Formula & Space group & Theory & Mean atomic volume [Å³/atom] \\
\hline
InAu & Pm-3m & OFR2 & 20.3 \\